DFT results

Calculations on orthorhombic NbMoPtAl5 (Pmm2) with PBEsol+DMFT yield a largest long-lived d-shell local moment in the paramagnetic state of 0.106 μ_B, a maximum instantaneous local moment of a d shell of 1.736 μ_B and a quasiparticle mass enhancement of 1.085.